First-principles data

The band of the up-and-down vibration of H bonded to three Ru (one mode per cell) at the reacting site after the step NMe2* → MeN=CH2* + H* (earlier: NMe2 is adsorbed alone) on clean Ru(0001) (1.0 nm² surface cell) was studied in rev-vdW-DF2 (remark: not checked against measurements; the product may have lower forms), where its absolute IR intensity A per cell (E-field perpendicular to the surface) equals 0.0 km/mol.

Within r2SCAN on HSE06 geometries, the complex formed by the F interstitial and a single vacancy in germanium (Ge) (at the measured lattice, charge 0, spin 1/2, about Cs symmetry, nucleus: Ge with 4 Ge at 2.44 to 2.46 Å, 4.03 Å from the atom with the most spin, mean of 2 alike) (remark: sensitive to the k-mesh) is found to have a Voronoi spin population of the atom of 0.034 electrons.

the product adduct in the gas-phase ligand-exchange reaction of RhH2Cl with AlH3 to give RhH3 and AlH2Cl (spin multiplicity 1) was studied in PW6B95-D3(BJ)//ωB97X-D3(BJ) (remark: not checked against measurements), where its relative enthalpy at 298 K (vs. separated reactants) equals -285.9 kJ mol⁻¹.

Within r2SCAN, an O atom (bonded to 1 In and 2 Ga; 2.34 Å from the defect) at an O vacancy holding one H (charge -1; as H on metal; the missing O was bonded to 2 In and 1 Ga; nearest metals In at 1.6 Å, Ga at 1.8 Å, In at 2.5 Å, Ga at 3.1 Å and Ga at 3.3 Å) in amorphous In-Ga-O with In:Ga = 1:2 (remark: such values missed their lab check; a learned potential made the glass; metals trap two of the electrons, and in HSE06 such forms are almost never as stable as charge +1) is found to have a NQCC C_Q for ¹⁷O of 5.95 MHz and a quadrupole asymmetry parameter η of 0.27.

the reaction cod* + O* → cyclo[CH2CH2CHCHCH2CHCHCH]* + OH* on Rh(100) (cod: 1,5-cyclooctadiene) was studied in r2SCAN+rVV10//rev-vdW-DF2 (remark: not checked against measurements), where its ΔE of reaction with adsorbates at infinite separation equals -0.62 eV.

A Fe substitutional in hafnium (Hf) in P6_3/mmc was studied in RPBE on r2SCAN geometries (remark: not checked against measurements), where its solution energy of Fe relative to bulk Fe equals 0.94 eV.

Within r2SCAN+rVV10 on r2SCAN geometries, cleavage on the (001) plane of Cu3Sn in Pmmn (D0a structure, axes b < c < a, cut between atomic planes 1.51 Å apart, with Sn outermost on both sides) (remark: not checked against measurements) is found to have a Griffith work of fracture after relaxation in a 1×1 in-plane cell (both fracture surfaces together) of 2.25 J/m2, a rigid decohesion energy (sum over both surfaces, no relaxation) of 2.32 J/m2 and a critical stress σ_c for rigid cleavage, estimated at the r²SCAN peak-stress opening of 13.3 GPa.

Within transition-state theory with Eckart tunneling on PW6B95-D3(BJ)//ωB97X-D3(BJ), the gas-phase ligand exchange SiH(OCH3)3 + AlH3 → SiH2(OCH3)2 + AlH2(CH3O) (remark: not checked against measurements; overstated, as the saddle lies below the reactants) is found to have a log10 rate constant (cm3 molecule-1 s-1, 100 °C, high-P limit) of -9.4, a log10 rate constant (cm3 molecule-1 s-1, 200 °C, high-P limit) of -9.8, a log10 rate constant (cm3 molecule-1 s-1, 300 °C, high-P limit) of -10.4 and a log10 rate constant (cm3 molecule-1 s-1, 400 °C, high-P limit) of -10.9.

Within PBEsol ΔSCF on r2SCAN+rVV10 geometries, a C atom (in C9H17HfN2; bonded to H, 2 C and Hf; one of 5 alike) of reacted HfCp(NMe2)3 (split into C9H17HfN2 (on Al and N) and C2H6N (on Al)) on bare AlN(10-10) (coverage 0.59 per nm²) (remark: its lab check passed, but had no case like this; other products may be lower) is found to have a BE(C 1s) relative to E_vac of the surface prior to adsorption (single-line experimental calibration) of 290.11 eV.

The band of the antisymmetric Si-O stretch of O bonded to C and Si (mixed with the skeletal bend at Si bonded to C, N and two O; one mode per cell) at the reacting site after the step N-H* + Si(nPr)(OMe)3 → N-Si(nPr)(OMe)2* + MeOH on β-Si3N4(0001) with NH2 and NH coverages of 6.0 and 6.0 nm⁻² (1.5 nm² surface cell) was studied in rev-vdW-DF2 (remark: the product may have lower forms), where its avg. bond length (stretching bonds) equals 1.662 angstrom.

Within DD-r2SCAN, the N interstitial in c-indium(III) oxide (total spin moment of 2 μB in the +1 charge state and 1 μB in the 0 charge state) (remark: from an extrapolated curve; such barriers missed their lab check, and real ones can be far lower) is found to have an activation barrier for capture of an electron at charge +1, Marcus model of 0.05 eV.

The complex formed by a Sc dopant on a Si site and a F dopant on a C site in 4H-silicon carbide (4H polytype, charge +1, spin 1/2, on the hexagonal site of C and the quasi-cubic site of Si, about Cs symmetry, nucleus: Si with 3 C at 1.85 to 1.86 Å, with the most spin) was studied in PBEsol on HSE06 geometries, where its Voronoi spin population of the atom equals 0.374 electrons.